First-principles data

| Formula | Space group | System | Functional | Result |
|---|---|---|---|---|
| CuHf3Zn2 | P4/mmm | - | r²SCAN | intensity reflection coefficient at 450 nm 52 %; intensity reflection coefficient at 550 nm 54 %; intensity reflection coefficient at 633 nm 54 %; intensity reflection coefficient at 650 nm 54 % |
| Sc4Pd2ZnIn | R-3m | - | r²SCAN | mean atoms-in-molecules (AIM) charge on Sc 1.53 e; mean atoms-in-molecules (AIM) charge on Pd -1.86 e; mean atoms-in-molecules (AIM) charge on Zn -1.25 e; mean atoms-in-molecules (AIM) charge on In -1.14 e |
| SrCu3Zn | Imma | - | r²SCAN | (ρλ)_max (worst transport axis) 19.8 ×10⁻¹⁶ Ω m² |
| As2CaCu6 | P4/mmm | - | r²SCAN | Fermi-level DOS projected onto Ca 3d orbitals (per eV per Ca atom) 0.18; Fermi-level DOS projected onto Cu 3d orbitals (per eV per Cu atom) 0.12; Fermi-level DOS projected onto As 4s orbitals (per eV per As atom) 0.031; Fermi-level DOS projected onto As 4p orbitals (per eV per As atom) 0.42 |
| Ba2HfZrSe6 | Fm-3m | - | r²SCAN+rVV10 | mean atoms-in-molecules (AIM) charge on Ba 1.56 e; mean atoms-in-molecules (AIM) charge on Hf 2.11 e; mean atoms-in-molecules (AIM) charge on Zr 2.06 e; mean atoms-in-molecules (AIM) charge on Se -1.21 e |
| ZrRhAl | Pnma | - | r²SCAN | imaginary part of the dielectric constant due to interband transitions at 3 eV 17; imaginary part of the dielectric constant due to interband transitions at 5 eV 8.9 |
| CoO7P2Zn | P21/c | - | r²SCAN+U | incompressibility 130 GPa |
| Cs6PdSb2 | R-3m | - | r²SCAN+rVV10 | Re ε_r at 633 nm wavelength 6.3; ε_2 at 633 nm 3.9 |
| MgNpO6Ra2 | Fm-3m | - | r²SCAN+U | volume 15.2 Å3/atom |
| K3LiO9Pu2 | P-3m1 | - | r²SCAN shifted to the HSE06 gap | long-wavelength refractive index 2.24; high-frequency dielectric constant ε_∞ 5.00; n(589 nm) 2.42; static electronic birefringence 0.035; refractive-index anisotropy at 589 nm 0.059; photon energy at which the direct absorption coefficient reaches 1 μm⁻¹ 2.73 eV |
| AuCa2Sn2Zn | P-6m2 | 119Sn Mössbauer spectrum | r²SCAN | mean IS (vs. CaSnO3 or SnO2) 1.81 mm/s |
| Br8CdIn3K3 | R-3m | - | HSE | theoretical energy band gap 3.52 eV |
| Cs6FH5 | C2/m | - | r²SCAN+rVV10 | formation energy from the elements -0.73 eV/atom |
| Ge3La | P63/mmc | - | r²SCAN | λ at the reflectance dip 400 nm; reflectivity at the dip 57 % |
| NiPtZnZr | I-4m2 | - | r²SCAN | Zr 4d orbital occupancy per atom 3.3; occupied Zr 4d band centre relative to E_F -3.02 eV; Ni 3d orbital occupancy per atom 8.9; occupied Ni 3d band centre relative to E_F -2.04 eV; Pt 5d orbital occupancy per atom 9.0; occupied Pt 5d band centre relative to E_F -4.14 eV |
| Ag6CaLa5 | Cmmm | - | r²SCAN | imaginary part of the dielectric constant due to interband transitions at 3 eV 7.0; imaginary part of the dielectric constant due to interband transitions at 5 eV 6.1 |
| NZr3 | Cmme | - | r²SCAN | (ρλ)_max (worst transport axis) 29.3 ×10⁻¹⁶ Ω m² |
| Ba2AuGaN | P21/m | - | r²SCAN+rVV10 | elastic constant C44 17.3 GPa; elastic constant C55 19.2 GPa; elastic constant C66 15.2 GPa; elastic constant C15 -1.0 GPa; elastic constant C25 -4.3 GPa; elastic constant C35 5.2 GPa |
| C24H22Na2O12P4 | P-1 | - | r²SCAN+rVV10 | energy spacing of the two uppermost valence bands 0.18 eV |
| AgCu3Sc4 | P4/mmm | - | r²SCAN | formation energy from the elements -0.27 eV/atom |
| Ni2Sc4Zn5 | P2/m | - | r²SCAN | formation energy from the elements -0.37 eV/atom |
| Rh3PtB2 | Pm | - | r²SCAN | incompressibility 250 GPa |
| Al5Si2Y4 | P2/m | - | r²SCAN | nearest-neighbour Si–Si distance 2.33 Å; nearest-neighbour Al–Si distance 2.50 Å; nearest-neighbour Al–Al distance 2.70 Å; nearest-neighbour Y–Si distance 2.97 Å |
| ScMg4Zr | Pmmm | - | r²SCAN | local magnetic moment on Sc 0.24 μ_B; local magnetic moment on Zr 0.26 μ_B |